crystal	symmetry	case	functional	result
OsGa	#221	on the lattice of FeGa	r²SCAN	average nearest-neighbor distance 2.546 Å; average distance from the Os site to its 8 nearest neighbors 2.546 Å
MgCdZnSe3	#186	-	LDA	heat of formation -0.79 eV per atom